SrYCuTe2Se (space group Cmcm, no. 63) by r²SCAN+SOC (remark: The undoped crystal's own electrons and holes change the coefficient by 10 μV/K or more up to 10¹⁸ per cm³ at 900 K, and the second set's often at heavier doping and lower temperature too. Those values hang on the gap, and on giving electrons and holes the same relaxation time. r2SCAN usually makes a gap too narrow. HSE06 gives these bands a gap of 1.10 eV) => thermoelectric power of the undoped crystal at 600 K with density-of-states scattering -137 uV/K, thermoelectric power of the undoped crystal at 900 K with density-of-states scattering -179 uV/K
RbV(SO4)2 (space group R-3), at 300 K by r²SCAN+U => force from third-order IFCs as % of that from second-order IFCs at classical thermal displacements 14, four-phonon percentage of the total scattering rate of heat-carrying phonons 18, coherence contribution to lattice thermal conductivity in percent 12
InSe (space group Pnnm) by r²SCAN+rVV10 (remark: without LO-TO splitting) => highest phonon wavenumber at q = 0 (without LO–TO splitting) 234 cm^-1 [experiment: InSe (γ (3R), R3m): highest zone-centre phonon 225 cm⁻¹ (single crystal, A1 nonpolar mode, Raman scattering)]
Fe3Al2Si4 (space group Cmcm, no. 63) by r²SCAN+SOC (remark: The undoped crystal's own electrons and holes change the coefficient by 10 μV/K or more up to 10²¹ per cm³ at 300 K, up to 10²¹ at 600 K and up to 10²¹ at 900 K, and the second set's often at heavier doping and lower temperature too. Those values hang on the overlap, and on giving electrons and holes the same relaxation time) => intrinsic carrier concentration at 300 K 7.9e+21 cm⁻³, intrinsic carrier concentration at 600 K 7.9e+21 cm⁻³, intrinsic carrier concentration at 900 K 7.8e+21 cm⁻³
half-Heusler NbIrGe by HSE06+SOC => thermoelectric power of the undoped crystal at 900 K with density-of-states scattering -701 uV/K
BaCuAs (space group P63/mmc, no. 194) by r²SCAN+rVV10 => ΔE_f -0.9 eV/atom
InAl11O17 (space group P63/mmc) by DFT (r2SCAN) => centre of the most intense infrared absorption band 600 cm^-1, highest infrared intensity among the vibrational modes 3259 km/mol, total intensity of the IR-active modes 21909 km/mol, frequency of the highest polar LO mode 1043 cm^-1
AgSnF6 (space group P-1, no. 2) by PBEsol+U => static k value 6
BaCaCdSb2 (space group Cmc21, no. 36) by r²SCAN+rVV10 => r.m.s. amplitude of vibration of barium parallel to the a axis at 298 K 0.107 Å, rms displacement of Ba along the b axis at 298 K 0.103 Å, rms thermal displacement of Ba atoms parallel to c at 298 K 0.133 Å, r.m.s. amplitude of vibration of calcium parallel to the a axis at 298 K 0.107 Å, rms displacement of Ca along the b axis at 298 K 0.121 Å, rms thermal displacement of Ca atoms parallel to c at 298 K 0.101 Å
Ba3AlSb3 (space group Cmce) by r²SCAN+SOC (remark: The undoped crystal's own electrons and holes change the coefficient by 10 μV/K or more up to 10¹⁸ per cm³ at 600 K and up to 10¹⁹ at 900 K, and the second set's often at heavier doping and lower temperature too. Those values hang on the gap, and on giving electrons and holes the same relaxation time. r2SCAN usually makes a gap too narrow. HSE06 gives these bands a gap of 0.80 eV) => intrinsic carrier concentration at 300 K 9.4e+13 cm⁻³, intrinsic carrier concentration at 600 K 1.5e+17 cm⁻³, intrinsic carrier concentration at 900 K 2.6e+18 cm⁻³
HfFeIrGa (space group F-43m, no. 216) by DFT (r2SCAN) (remark: without LO-TO splitting) => highest phonon wavenumber at q = 0 (without LO–TO splitting) 221 cm^-1
ordered InAs0.5P0.5 (space group P-4m2, no. 115) by r²SCAN+SOC (remark: The undoped crystal's own electrons and holes change the coefficient by 10 μV/K or more up to 10¹⁸ per cm³ at 600 K and up to 10¹⁹ at 900 K, and the second set's often at heavier doping and lower temperature too. Those values hang on the gap, and on giving electrons and holes the same relaxation time. r2SCAN usually makes a gap too narrow. HSE06 gives these bands a gap of 0.81 eV) => undoped thermopower at 300 K with ∇T along a -719 uV/K, undoped thermopower at 600 K with ∇T along a -336 uV/K, undoped thermopower at 900 K with ∇T along a -209 uV/K, undoped c-axis Seebeck coefficient at 300 K -723 uV/K, undoped c-axis Seebeck coefficient at 600 K -340 uV/K, undoped c-axis Seebeck coefficient at 900 K -212 uV/K
InAl2As3 (space group Cc, no. 9) by r²SCAN+rVV10 => In RMS displacement per axis at 0 K 0.041 Å, Al RMS displacement per axis at 0 K 0.052 Å, As RMS displacement per axis at 0 K 0.041 Å
Co3Ir (space group Imm2) by DFT-PBEsol => Drude plasma energy ħω_p in the majority-spin channel 3.0 eV, e–ph coupling parameter λ_maj of majority-spin electrons 0.24, majority-spin transport electron-phonon coupling constant 0.26, minority-spin plasma energy 3.9 eV, minority-spin density of states at the Fermi level 0.63 per eV per atom, spin-resolved e-ph coupling parameter λ (minority spin) 0.49
CsAuO (space group I4/mmm), at 300 K by r²SCAN+rVV10 => frequency at which the normalised accumulated lattice thermal conductivity reaches 50% 27 cm^-1, frequency at which the normalised accumulated lattice thermal conductivity reaches 90% 61 cm^-1
GeTeSe (space group C2/m, no. 12), 600 K by r²SCAN+rVV10 => force from third-order IFCs as % of that from second-order IFCs at classical thermal displacements 28, four-phonon percentage of the total scattering rate of heat-carrying phonons 20, coherence contribution to lattice thermal conductivity in percent 11
gaudefroyite (Ca4Mn3O3(BO3)3(CO3)) by r²SCAN+U (remark: without LO-TO splitting) => highest phonon wavenumber at q = 0 (without LO–TO splitting) 1499 cm^-1
Cu2ZnMnTe4 (space group I-42m, no. 121) by r²SCAN+rVV10 => rms thermal displacement of Cu atoms parallel to c at 298 K 0.156 Å, rms thermal displacement of Cu atoms normal to the c axis at 298 K 0.146 Å, rms thermal displacement of Zn atoms parallel to c at 298 K 0.151 Å, rms thermal displacement of Zn atoms normal to the c axis at 298 K 0.153 Å, rms thermal displacement of Mn atoms parallel to c at 298 K 0.143 Å, rms thermal displacement of Mn atoms normal to the c axis at 298 K 0.144 Å
CdBeTe2 (space group P-4m2, no. 115) by r²SCAN+rVV10 and r²SCAN => maximum longitudinal piezoelectric modulus e 0.01 C/m2, maximum longitudinal piezoelectric strain constant 0.1 pC/N, highest piezoelectric d constant for shear deformation 0.5 pC/N, absolute value of the hydrostatic piezoelectric modulus d_h 0.0 pC/N, maximum g_33 over all directions 1.6 mV m/N, maximum thickness-mode electromechanical coupling coefficient k_t² 0.0 %
Lu2Se3 (lutetium(III) selenide) (space group Fddd, no. 70) by r²SCAN+rVV10 => frequency of the highest phonon mode 224 cm^-1, maximum longitudinal phonon frequency at the Gamma point 224 cm^-1, phonon band center 130 cm^-1, Debye temperature from the first moment of the phonon density of states 249 K, width of the largest phonon bandgap 0 cm^-1, zero-point energy (ZPE) 24.1 meV atom⁻¹
BaAg2SnSe3S (space group P1, no. 1) by HSE06+SOC => intrinsic S(600 K) along the σ_max axis -253 uV/K, intrinsic S(900 K) along the σ_max axis -151 uV/K, intrinsic thermopower along the second most conductive direction at 600 K 77 uV/K, intrinsic thermopower along the second most conductive direction at 900 K 113 uV/K, intrinsic Seebeck coefficient along the least conductive principal axis at 600 K -207 uV/K, intrinsic Seebeck coefficient along the least conductive principal axis at 900 K -125 uV/K
V2O3 (space group Iba2) by r²SCAN+U => V RMS displacement per axis at 0 K 0.037 Å, O RMS displacement per axis at 0 K 0.051 Å
Sr2ZnMoO6 (space group I4/m), holes by r²SCAN+SOC => largest ratio of power factor to scattering time at 300 K 54 ×10¹⁰ W/(m K² s), largest ratio of power factor to scattering time at 600 K 91 ×10¹⁰ W/(m K² s), largest ratio of power factor to scattering time at 900 K 100 ×10¹⁰ W/(m K² s)
Cu2ZnSiTe2Se2 (space group Fmm2, no. 42), 600 K by DFT (r2SCAN) => a-axis lattice thermal conductivity of a single 100 nm grain 1.6 W m-1 K-1, grain-interior phonon thermal conductivity parallel to b at 100 nm grain size 1.7 W m-1 K-1, grain-interior phonon thermal conductivity parallel to c at 100 nm grain size 1.3 W m-1 K-1